Compound, Symmetry, Method, Ratio of a-axis electrical conductivity to relaxation time at 900 K without doping [×10¹⁸ per Ω m s], Undoped electrical conductivity over relaxation time along the c axis at 900 K [×10¹⁸ per Ω m s]
Cd5TeS4, I-4m2, HSE06 + SOC, 0.0035, 0.0027